Calculated properties

At the r2SCAN+rVV10 level, C22H30CuN4O14S2 in P-1 shows a N 2p electron count per atom (filled states) of 3.6, a nitrogen 2p band centre (filled states only, valence band top at zero) of -5.48 eV, a H 1s electron count per atom (filled states) of 0.5, a hydrogen 1s band centre (filled states only, valence band top at zero) of -6.70 eV, a Cu 3d electron count per atom (filled states) of 9.3 and a copper 3d band centre (filled states only, valence band top at zero) of -2.22 eV.
According to r2SCAN, BrH3Li4O3 in P21/m has an O 2p electron count per atom (filled states) of 5.3, an oxygen 2p band centre (filled states only, valence band top at zero) of -1.59 eV, a H 1s electron count per atom (filled states) of 0.3, a hydrogen 1s band centre (filled states only, valence band top at zero) of -4.32 eV, a Br 4p electron count per atom (filled states) of 5.7 and a bromine 4p band centre (filled states only, valence band top at zero) of -0.82 eV.
According to r2SCAN, silver bismuthate in R-3 has an O 2p electron count per atom (filled states) of 4.9 and an occupied O 2p band center relative to the Fermi level of -3.06 eV.
According to r2SCAN+rVV10, C8H7Cl2N3S in P-1 has a S 3p electron count per atom (filled states) of 4.4, a sulfur 3p band centre (filled states only, valence band top at zero) of -1.48 eV, a Cl 3p electron count per atom (filled states) of 5.1 and a chlorine 3p band centre (filled states only, valence band top at zero) of -3.76 eV.
At the r2SCAN+rVV10 level, RbAg3ZrSe4 in P-43m shows a Rb 4p electron count per atom (filled states) of 6.0, a rubidium 4p band centre (filled states only, valence band top at zero) of -10.53 eV, an Ag 4d electron count per atom (filled states) of 9.8, a silver 4d band centre (filled states only, valence band top at zero) of -3.29 eV, a Zr 4d electron count per atom (filled states) of 2.9 and a Se 4p electron count per atom (filled states) of 4.8.
At the r2SCAN level, Eu3Pd2P4 (europium palladium phosphide) in C2/m shows a Eu 5d electron count per atom (filled states) of 1.7, a Eu 4f electron count per atom (filled states) of 6.8, an occupied Eu 4f band center relative to the Fermi level of -0.30 eV, a Pd 4d electron count per atom (filled states) of 9.2, an occupied Pd 4d band center relative to the Fermi level of -3.48 eV and a P 3p electron count per atom (filled states) of 3.6.
According to r2SCAN, La2AgN (lanthanum silver nitride) in Cmcm has a N 2p electron count per atom (filled states) of 3.9 and an occupied N 2p band center relative to the Fermi level of -3.05 eV.
According to r2SCAN, the Ba-Zn-Sn compound BaZn2Sn2 in I4/mmm has a Sn 5p electron count per atom (filled states) of 3.4 and an occupied Sn 5p band center relative to the Fermi level of -2.73 eV.
At the r2SCAN+U level, elpasolite Cl6Cs2LiU shows a Cs 5p electron count per atom (filled states) of 6.0, a cesium 5p band centre (filled states only, valence band top at zero) of -9.09 eV, a U 6d electron count per atom (filled states) of 1.7, a U 5f electron count per atom (filled states) of 3.3, a uranium 5f band centre (filled states only, valence band top at zero) of -0.14 eV and a Cl 3p electron count per atom (filled states) of 5.6.
According to r2SCAN+rVV10, Ba5Bi3O (barium bismuth oxide) in I4/mcm has a Ba 5p electron count per atom (filled states) of 5.9, a barium 5p band centre (filled states only, valence band top at zero) of -13.60 eV, a Bi 6s electron count per atom (filled states) of 1.8, a bismuth 6s band centre (filled states only, valence band top at zero) of -9.79 eV, a Bi 6p electron count per atom (filled states) of 4.6 and a bismuth 6p band centre (filled states only, valence band top at zero) of -1.24 eV.
According to r2SCAN, NaYb2OsO6 (sodium ytterbium osmium oxide) in Pmn21 has an O 2p electron count per atom (filled states) of 4.9 and an oxygen 2p band centre (filled states only, valence band top at zero) of -3.60 eV.
According to r2SCAN+rVV10, Na2AuSb2 (sodium gold antimonide) in C2/m has an Au 5d electron count per atom (filled states) of 9.7, an occupied Au 5d band center relative to the Fermi level of -4.69 eV, a Sb 5s electron count per atom (filled states) of 1.7, an occupied Sb 5s band center relative to the Fermi level of -9.31 eV, a Sb 5p electron count per atom (filled states) of 3.9 and an occupied Sb 5p band center relative to the Fermi level of -2.65 eV.
At the r2SCAN level, CaY2ScAs4 in P2/m shows an Y 4d electron count per atom (filled states) of 1.9, a Sc 3d electron count per atom (filled states) of 1.7, an As 4s electron count per atom (filled states) of 1.6, an occupied As 4s band center relative to the Fermi level of -9.67 eV, an As 4p electron count per atom (filled states) of 4.1 and an occupied As 4p band center relative to the Fermi level of -1.53 eV.
At the r2SCAN+rVV10 level, C8H6ClNO2 in P212121 shows a C 2p electron count per atom (filled states) of 2.6, a carbon 2p band centre (filled states only, valence band top at zero) of -5.66 eV, a H 1s electron count per atom (filled states) of 0.6, a hydrogen 1s band centre (filled states only, valence band top at zero) of -6.48 eV, an O 2p electron count per atom (filled states) of 4.5 and an oxygen 2p band centre (filled states only, valence band top at zero) of -4.49 eV.
At the r2SCAN+rVV10 level, CoVSe4 (cobalt vanadium selenide) in Cm shows a Co 3d electron count per atom (filled states) of 7.7, an occupied Co 3d band center relative to the Fermi level of -2.25 eV, a V 3d electron count per atom (filled states) of 3.8, an occupied V 3d band center relative to the Fermi level of -2.68 eV, a Se 4p electron count per atom (filled states) of 4.3 and an occupied Se 4p band center relative to the Fermi level of -3.59 eV.
According to r2SCAN, Co9Se8 (cobalt selenide) in Fm-3m has a Co 3d electron count per atom (filled states) of 7.8, an occupied Co 3d band center relative to the Fermi level of -2.12 eV, a Se 4p electron count per atom (filled states) of 4.5 and an occupied Se 4p band center relative to the Fermi level of -4.74 eV.
At the r2SCAN level, Y9Al3O2 (yttrium aluminum oxide) in P-3m1 shows an Y 4d electron count per atom (filled states) of 2.0, an occupied Y 4d band center relative to the Fermi level of -1.72 eV, an Al 3p electron count per atom (filled states) of 2.5, an occupied Al 3p band center relative to the Fermi level of -1.83 eV, an O 2p electron count per atom (filled states) of 4.9 and an occupied O 2p band center relative to the Fermi level of -6.43 eV.
According to r2SCAN, Sc2Rh3Si (scandium rhodium silicide) in P63/mmc has a Sc 3d electron count per atom (filled states) of 1.8, an occupied Sc 3d band center relative to the Fermi level of -2.26 eV, a Rh 4d electron count per atom (filled states) of 8.4, an occupied Rh 4d band center relative to the Fermi level of -2.90 eV, a Si 3p electron count per atom (filled states) of 2.8 and an occupied Si 3p band center relative to the Fermi level of -4.28 eV.
At the r2SCAN level, As4Ba3O19U2 in C2/c shows a Ba 5p electron count per atom (filled states) of 6.0, a barium 5p band centre (filled states only, valence band top at zero) of -10.09 eV, a U 6d electron count per atom (filled states) of 1.7, a uranium 6d band centre (filled states only, valence band top at zero) of -3.12 eV, a U 5f electron count per atom (filled states) of 2.6 and a uranium 5f band centre (filled states only, valence band top at zero) of -1.50 eV.
At the r2SCAN+rVV10 level, Ca2La4N2Sb3 in I4/mmm shows a La 5d electron count per atom (filled states) of 1.8, an occupied La 5d band center relative to the Fermi level of -2.64 eV, a La 4f electron count per atom (filled states) of 0.2, an occupied La 4f band center relative to the Fermi level of -2.05 eV, a Sb 5s electron count per atom (filled states) of 1.6 and an occupied Sb 5s band center relative to the Fermi level of -9.03 eV.
According to r2SCAN, RbAgCrO4 (rubidium silver chromium oxide) in P31c has a Rb 4p electron count per atom (filled states) of 6.0, a rubidium 4p band centre (filled states only, valence band top at zero) of -9.15 eV, an Ag 4d electron count per atom (filled states) of 9.8, a silver 4d band centre (filled states only, valence band top at zero) of -1.49 eV, a Cr 3d electron count per atom (filled states) of 3.9 and a chromium 3d band centre (filled states only, valence band top at zero) of -4.29 eV.
According to r2SCAN, the Ni-Au-Sn compound NiAu2Sn2 in I41/amd has a Sn 5p electron count per atom (filled states) of 2.7 and an occupied Sn 5p band center relative to the Fermi level of -3.76 eV.
According to r2SCAN, the Zr-Ti-Cu-Zn compound ZrTi2Cu2Zn2 in C2/m has a Zr 4d electron count per atom (filled states) of 3.6, an occupied Zr 4d band center relative to the Fermi level of -1.79 eV, a Ti 3d electron count per atom (filled states) of 3.1, an occupied Ti 3d band center relative to the Fermi level of -1.54 eV, a Cu 3d electron count per atom (filled states) of 9.7 and an occupied Cu 3d band center relative to the Fermi level of -3.57 eV.
According to r2SCAN, HfCu2Al5 in I4/mmm has a Hf 5d electron count per atom (filled states) of 3.6, an occupied Hf 5d band center relative to the Fermi level of -2.87 eV, a Cu 3d electron count per atom (filled states) of 9.7, an occupied Cu 3d band center relative to the Fermi level of -4.60 eV, an Al 3p electron count per atom (filled states) of 2.3 and an occupied Al 3p band center relative to the Fermi level of -4.52 eV.